First-principles data

Task: estimate the r²SCAN result for Al incorporated on the Hf sublattice complexed with the Cu interstitial in monoclinic hafnia (P21/c) (lowest formation energy configuration for each q) (remark: not checked against measurements).
Answer: donor level (+1/0) above E_v 2.11 eV, pressure coefficient of ε(+1/0) − E_V 3 meV/GPa and pressure coefficient of the (+1/0) transition level relative to the conduction band, as depth below the CBM 2 meV/GPa

Q: What does HSEsol give for Cl incorporated on the O sublattice complexed with an O monovacancy in cuprite copper(I) oxide (lowest formation energy configuration for each q) (remark: not checked against measurements)?
A: The donor level (+1/0) above E_v is 1.40 eV, the pressure coefficient of ε(+1/0) − E_V is -65 meV/GPa and the pressure coefficient of the (+1/0) transition level relative to the conduction band, as depth below the CBM is 88 meV/GPa.

Q: What does HSE06 give for Mg incorporated on the Si sublattice complexed with P incorporated on the C sublattice in 4H-silicon carbide (lowest formation energy configuration for each q) (remark: the spin is unsure; not checked against measurements)?
A: The donor level (+1/0) above E_v is 0.50 eV, the pressure coefficient of ε(+1/0) − E_V is 3 meV/GPa and the pressure coefficient of the (+1/0) transition level relative to the conduction band, as depth below the CBM is 0 meV/GPa.

Task: estimate the HSE06 result for B incorporated on the As sublattice in Al4Sb3As (P-43m) (ordered alloy) (remark: spin-orbit coupling matters here, and is left out; may be too deep).
Answer: double acceptor level (−1/−2) above E_v 0.46 eV and double acceptor level (−1/−2) below E_c 0.97 eV

Q: What does rev-vdW-DF2 give for F-for-Se substitution in suspended single-layer SnSe with puckered (phosphorene-like) structure (remark: a carrier spreads over the cell; one charge is never the lowest in HSE06 (negative U); its spin or shape changed in this method; such values missed their lab check)?
A: The donor level (+1/0) above E_v is 0.76 eV, the donor ionization energy (+1/0) is 0.25 eV, the ε(+1/0) − E_vac is -3.77 eV, the acceptor ionization energy (0/−1) is 0.75 eV, the acceptor level (0/−1) below E_c is 0.26 eV and the ε(0/-1) − E_vac is -3.78 eV.

Task: estimate the DD-r2SCAN result for C incorporated on the O sublattice in monoclinic zirconium dioxide (O site, CN = 3 (Zr), d_avg = 2.09 Å, M = 2 μB (q = +2), 1 μB (q = +1), metastable at q = +2) (remark: one charge is never the lowest (negative U)).
Answer: double donor level (+2/+1) above E_v 3.18 eV and double donor level (+2/+1) below E_c 2.83 eV

Q: What does HSE06 give for C incorporated on the Si sublattice complexed with a N monovacancy in β-silicon nitride (P63/m) (N site, CN = 3 (Si), d_avg = 1.74 Å, M = 1 μB (q = 0), 0 μB (q = -1), metastable at q = 0)?
A: The acceptor ionization energy (0/−1) is 3.53 eV and the acceptor level (0/−1) below E_c is 2.23 eV.

Task: estimate the DD-r2SCAN result for N incorporated on the P sublattice complexed with Si incorporated on the Ga sublattice in zincblende gallium phosphide (F-43m) (lowest formation energy configuration for each q) (remark: not checked against measurements).
Answer: acceptor ionization energy (0/−1) 1.83 eV, pressure coefficient of ε(0/-1) − E_V 30 meV/GPa and pressure coefficient of the (0/-1) transition level relative to the conduction band, as depth below the CBM -48 meV/GPa

Q: What does HSE06 give for Zn incorporated on the Ga sublattice complexed with a Ga monovacancy in ZB gallium arsenide (spin-polarized, total moment 0 μB at charge state -2 and 1 μB at charge state -3) (remark: the same atoms are lower as another defect; the spin is unsure; the pair isn't bound at some charges)?
A: The triple acceptor level (−2/−3) above E_v is 0.72 eV and the triple acceptor level (−2/−3) below E_c is 0.63 eV.

Q: What does HSE06 give for a substitutional As dopant complexed with a substitutional C dopant in germanium-I (spin-polarized, total moment 1 μB at charge state 0 and 0 μB at charge state -1) (remark: the pair isn't bound at some charges)?
A: The acceptor ionization energy (0/−1) is 0.60 eV and the acceptor level (0/−1) below E_c is 0.19 eV.

Task: estimate the PBEsol on r2SCAN geometries result for Rh interstitial in a-GeSe2 (average of the lowest-energy sites of the cells) (remark: not checked against measurements; a learned potential made the glass; the guest binds to a flaw of the glass in some cells; an electronic state is unsure).
Answer: donor level (+1/0) above E_v 0.51 eV and acceptor ionization energy (0/−1) 0.64 eV

Task: estimate the G0W0@r2SCAN + r2SCAN+rVV10 relaxation energies result for H on Te's site in zinc-blende CdTe (F-43m) (remark: spin-orbit coupling matters here, and is left out; not converged with the cell's size; not checked against measurements).
Answer: transition level (+1/−1) above E_v 1.38 eV